Simulation summary

When PbGa4O7 (space group Pmn21) is calculated with HSE06 hybrid DFT, the theoretical E_gap is 4.5 eV.
We ran r²SCAN+rVV10 on SrZn₄Te₅ (112̄0) (space group P3m1, no. 156) and found that its E_vac − E_VBM is 5.0 eV.
When YGe3 (space group Pmma) is calculated with r2SCAN meta-GGA, the average volume per atom is 21 Å3/atom.
We ran r²SCAN+rVV10 on Ba₃MgTl (100) (space group Pmc2₁, no. 26) and found that its E_surf is 0.5 J/m^2.
We ran r²SCAN+rVV10 on AsN₉ (space group P2₁/c, no. 14) and found that its theoretical Eg (direct) is 3.55 eV.
When ordered RuSe₀.₅S₁.₅ (space group P2₁, no. 4) (start: r²SCAN) is calculated with G0W0@r²SCAN, the minimum direct G0W0 band gap (r2SCAN starting point) is 1.18 eV and the direct QP gap minus fundamental QP gap (G_0W_0 from r2SCAN) is 0.30 eV.
We ran r2SCAN meta-GGA on Ba₃Bi₂O₆ (space group I4/mmm, no. 139) and found that its magnetic moment per atom is 0.0 μB per atom.
When La₅Pb₄ (space group Pnma, no. 62) is calculated with r²SCAN+rVV10, the mass per unit volume is 8.24 g/cm3, the ΔE vs. competing phases is 1 meV atom⁻¹, the cohesive energy (E_coh) is 4.56 eV atom⁻¹ and the DOS(EF) is 0.35 per eV per atom.
When CsCl-type LaCd is calculated with r2SCAN meta-GGA, the shear modulus G is 18 GPa and the elastic modulus is 49 GPa.
We ran r2SCAN meta-GGA on Y₃Ge₂ (310) (space group P4/mbm, no. 127) and found that its workfunction is 3.4 eV.
We ran HSE06 hybrid DFT on MgSeO4 (space group Cmcm) and found that its average volume per atom is 12 Å3/atom.
We ran RPBE on the (110) surface of Ti2V2Co (space group I4/mmm) and found that its ΔE_ads of undissociated N₂ at the RPBE level is -2.53 eV.